Computed values

Q: What does LDA give for a substitutional Re impurity at the Mn site in MnAl (Pm-3m) (site fraction 1/16)?
A: The density of states within about 0.4 eV of the Fermi level is 0.988 states/eV per atom, the spin polarisation near the Fermi level is -69.71 %, the net spin moment of the cell is 27.72 μB and the largest spin moment on one atom is 1.962 μB.

Task: estimate the PBEsol result for a neutral Sn vacancy in Ta2Fe3Sn (P63/mmc) (supercell of 36 atoms).
Answer: density of states within about 0.4 eV of the Fermi level 0.999 states/eV per atom, spin polarisation near the Fermi level 4.62 %, net spin moment of the cell 27.63 μB and largest spin moment on one atom 1.680 μB

Task: estimate the MACE-MPA-0 (machine-learned potential) result for Hf2TaMoGe2 (Pmc21).
Answer: shear modulus (Hill average) 91.58 GPa, Young's modulus (Hill average) 234.8 GPa, highest zone-centre vibration of the computed cell 251.2 cm⁻¹, energy of mixing from HfMoGe and HfTaGe in the Pnma structure -9.714 meV/atom, Poisson's ratio (Hill average) 0.282 and longitudinal speed of sound in a polycrystal 4.954 km/s

Q: What does r²SCAN give for P substituting for C (next to 6 Nb) in Nb3WAl2C2 (P3m1) (1 in 8)?
A: The substitution energy is 1.8 eV.

Q: What does TM give for MgHg2Te3(1 0 0) (Cmc21) (6.9 Å thick layer) (remark: doubtful: it includes the strain energy of another functional's geometry)?
A: The surface energy is 0.2 J/m2.

Task: estimate the PET-OMAD-S (machine-learned potential) result for CaGaI3(1 1 0) (C2/m) (12.9 Å thick layer).
Answer: surface energy 0.2 J/m2

Task: estimate the HSE06 result for a substitutional N impurity at the S site in a sheet of GeS (with 6.25% nitrogen) (remark: doubtful: a missing or small moment may come from starting with too little spin, or none).
Answer: work function 6.3 eV

Task: estimate the r²SCAN result for ZrNb5N6 (R32).
Answer: lattice constant a 5.200 Å and lattice constant c 16.70 Å

Q: What does HISS give for Cu2Al(0 0 1) (I41/amd) (22.2 Å thick layer)?
A: The density of states within about 0.2 eV of the Fermi level is 0.221 states/eV per atom.

Q: What does PET-MAD-S 1.6 (machine-learned potential) give for Fr3IrF6(1 1 0) (Fm-3m) (10.2 Å thick layer)?
A: The surface energy is 0.3 J/m2.

Q: What does PET-OMat-S (machine-learned potential) give for a neutral Ni vacancy (site 6 of 7) in IrNi14Ga (Amm2) (relative to the pure elements, supercell of 48 atoms)?
A: The formation energy is 1.2 eV.

Task: estimate the PBEsol result for CaMgPd2Si2 (P-3m1).
Answer: density of states within about 0.4 eV of the Fermi level 0.415 states/eV per atom

Q: What does r²SCAN give for the (11-20) surface of CaLaPTe (R3m) (6.5 Å film)?
A: The electron affinity is 2.9 eV.

Q: What does r2SCAN+SOC give for Hf2GaC (R-3m)?
A: The density of states within about 0.4 eV of the Fermi level is 0.282 states/eV per atom.

Task: estimate the r2SCAN+rVV10 result for Hg3SSe2 (Cm).
Answer: theoretical gap between filled and empty levels 0.000 eV

Task: estimate the rev-vdW-DF2 result for WSeS (Cm).
Answer: shear modulus (Hill average) 37.21 GPa, Young's modulus (Hill average) 90.54 GPa, energy of mixing from WS2 and WSe2 in the R3m structure 0.849 meV/atom and Poisson's ratio (Hill average) 0.217